When the (010) surface plane of CoAsS (cobalt arsenide sulfide) in Pca21, no. 29 (5.5 Å film) is calculated with mTASK, the ionization potential is 4.95 eV.
When a Bi atom occupying a Te lattice site (BiTe) (site 2 of 2) in InGa2TeSe2 in P3m1, no. 156 (1 in 8) is calculated with r2SCAN meta-GGA (remark: doubtful: it includes the strain energy of another functional's geometry), the substitution energy is 1.59 eV.
When a neutral vacant Ni site (VNi) (site 1 of 4) in intermetallic Sc3Ni8In in R3m, no. 160 (36-atom cell) is calculated with r2SCAN+rVV10, the density of states within about 0.4 eV of the Fermi level is 0.787 states/eV per atom.
When B1 zinc monoselenide is calculated with r2SCAN meta-GGA, the reflectance at 589 nm is 32.47 %, the refractive index at 589 nm is 3.646, the extinction coefficient at 589 nm is 0.116, the refractive index at 193 nm is 1.388 and the extinction coefficient at 193 nm is 2.439. When ZnSe (F-43m) is measured, the refractive index is 2.4 (mean value).
We ran r2SCAN meta-GGA on a neutral vacant Cr site (VCr) in strontium silver chromium selenide SrAgCrSe3 in P21/m, no. 11 (24-atom cell, from the pure elements) and found that its formation energy is 3.12 eV.
We ran HSE06 hybrid DFT on the (010) surface plane of calcium gallium germanide Ca3Ga2Ge2 in Immm, no. 71 (11.1 Å film) (remark: doubtful: it includes the strain energy of another functional's geometry) and found that its surface energy is 1.00 J/m².
We ran r2SCAN meta-GGA on intermetallic Pd5Ni3 in P4/mmm, no. 123 and found that its density of states within about 0.4 eV of the Fermi level is 1.044 states/eV per atom, its spin polarisation near the Fermi level is -70.98 % and its largest spin moment on one atom is 1.075 μB.
We ran r2SCAN meta-GGA on Ir substituting for Nb in Ba2LaNbO6 in C2/m (1 in 4) and found that its net spin moment of the cell is 2 μB.
We ran DFT (PBEsol) on the copper silicide Cu8Si in I4/mmm, no. 139 and found that its formation energy is -0.06 eV per atom.
We ran r2SCAN meta-GGA on an Au atom occupying a Pt lattice site (AuPt) in intermetallic SrMgHfPt2 in I-4m2, no. 119 (1 in 10) and found that its density of states within about 0.4 eV of the Fermi level is 0.647 states/eV per atom.
We ran HSE12 on the (001) surface of Ag3Te2 in P-421m (20.5 Å film) and found that its theoretical band gap is 0.00 eV.
We ran r2SCAN+D3(BJ)-ATM on a neutral vacant N site (VN) (next to 2 Ga and 4 Sc) in scandium gallium nitride ScGaN2 in C2/m, no. 12 (32-atom cell, from the pure elements) and found that its formation energy is 3.76 eV.
When VMoGe4 in Cmmm is calculated with WC, the density of states within about 0.4 eV of the Fermi level is 0.398 states/eV per atom.
When Na substituting for Ti in D019 Ti3In in P63/mmc (1 in 18) is calculated with N12, the density of states within about 0.4 eV of the Fermi level is 1.356 states/eV per atom.
We ran r2SCAN meta-GGA on a (100)-cut slab of hafnium silicide Hf3Si (about 11 Å thick) and found that its work function is 3.65 eV.
When the (11-20) surface plane of intermetallic FeCo5Pd2 in P3m1, no. 156 (5.1 Å film) is calculated with DFT (PBEsol), the net magnetic moment is 1.52 μB per atom.
We ran DFT (PBEsol) on a neutral O interstitial in CrAu12In3 in P4/mmm (32-atom cell) and found that its density of states within about 0.4 eV of the Fermi level is 0.365 states/eV per atom, its spin polarisation near the Fermi level is 1.32 %, its net spin moment of the cell is 8.221 μB and its largest spin moment on one atom is 3.678 μB.
We ran HSE06+D3 on the hafnium titanium selenide Hf2TiSe6 in P-31m, no. 162 and found that its volume is 24.4 Å³ per atom.
When a neutral Rh-on-V antisite in V2RhC in P63/mmc (32-atom cell, from the pure elements) is calculated with PET-OMAD-S (machine-learned potential), the formation energy is 1.93 eV.
When In4NAs3 in P-4m2, no. 115 is calculated with r2SCAN meta-GGA, the theoretical gap between filled and empty levels is 0.000 eV.
When Sr2Pd3 in C2/c is calculated with r2SCAN+rVV10, the density of states within about 0.4 eV of the Fermi level is 0.285 states/eV per atom.
When neutral Te on the S site (TeS) in La2ScTe2S2 in I4/mmm, no. 139 (35-atom cell, from the pure elements) is calculated with DFT-LDA (remark: doubtful: it includes the strain energy of another functional's geometry), the formation energy is 2.26 eV.
We ran r2SCAN meta-GGA on a (100) film of SrCa2Zn2 (about 9 Å thick (on the ordered crystal's own axes)) and found that its density of states within about 0.2 eV of the Fermi level is 0.827 states/eV per atom.
When the magnesium iridium silicide Mg2IrSi2 in P4/mbm, no. 127 is calculated with DFT (PBEsol) (remark: doubtful: the cell is unstable against strain in DFT), the elastic constant C11 is 188.0 GPa, the elastic constant C12 is 220.0 GPa, the elastic constant C13 is 39.21 GPa, the elastic constant C33 is 183.4 GPa and the elastic constant C44 is 26.25 GPa.
We ran r2SCAN+SOC on neutral Al on the Ga site (AlGa) (next to 3 P and 1 Sb) in Ga4Al2P3Sb3 in Pm, no. 6 (24-atom cell, from the pure elements) and found that its formation energy is -0.36 eV.
We ran DFT (PBEsol) on a neutral vacant Pt site (VPt) in intermetallic Co4PtNi in Pmm2, no. 25 (36-atom cell) and found that its density of states within about 0.4 eV of the Fermi level is 1.144 states/eV per atom, its spin polarisation near the Fermi level is -59.11 %, its net spin moment of the cell is 46.32 μB and its largest spin moment on one atom is 1.807 μB.
When the (010) surface plane of SiGe2N4 in P21/m, no. 11 (7.6 Å film) is calculated with DFT (PBEsol), the ionization potential is 5.94 eV.
When the ruthenium nickel aluminum silicide Ru2Ni3Al3Si2 in Amm2, no. 38 is calculated with r2SCAN meta-GGA, the density of states within about 0.4 eV of the Fermi level is 0.311 states/eV per atom, the shear modulus (Hill average) is 102.8 GPa, the Young's modulus (Hill average) is 265.2 GPa, the Poisson's ratio (Hill average) is 0.290, the longitudinal speed of sound in a polycrystal is 6.973 km/s and the transverse speed of sound in a polycrystal is 3.793 km/s.
We ran optB88-vdW on the (110) surface plane of barium hafnium selenide BaHfSe3 in Cmcm, no. 63 (10.0 Å film) (remark: doubtful: it includes the strain energy of another functional's geometry) and found that its surface energy is 0.47 J/m².
When a Bi atom occupying a Se lattice site (BiSe) (next to 1 Ba, 3 Sn and 2 Sr) in barium strontium tin selenide BaSrSn2Se4 in P2/m, no. 10 (1 in 16) is calculated with AM05 (remark: doubtful: it includes the strain energy of another functional's geometry), the substitution energy is 2.39 eV.
When the (001) surface plane of zirconium tantalum oxide ZrTaO4 in P21/c, no. 14 (10.5 Å film) is calculated with DFT-LDA, the ionization potential is 4.63 eV.
When the yttrium bismuth molybdenum nitride YBiMo2N6 in C2/c, no. 15 is calculated with DFT-LDA (remark: doubtful: it includes the strain energy of another functional's geometry), the formation energy is -0.90 eV per atom.